Calculated properties

Compound	System	Functional	Remark	Result
3C-SiC	(O_C + Vac_C) complex, 3C polytype, charge +1, spin 1/2, about Cs symmetry, nucleus: C with 4 Si at 1.87 to 1.90 Å, 1.87 Å from the atom with the most spin, mean of 2 alike	PBEsol on HSE06 geometries	-	¹³C Fermi contact term a 18.5 MHz; ¹³C anisotropic hyperfine parameter b (A∥ = a + 2b) 4.97 MHz; N↑ − N↓ in the atom's Voronoi cell 0.050 electrons
diamond (C)	Cu_C, charge -1, spin 1, about C2v symmetry, nucleus: C with 4 C at 1.53 to 1.55 Å, 3.93 Å from the atom with the most spin, mean of 2 alike	r2SCAN on HSE06 geometries	in a test radical the isotropic part was over 25% off the all-electron value	¹³C Fermi contact term a 15.0 MHz; ¹³C anisotropic hyperfine parameter b (A∥ = a + 2b) 2.01 MHz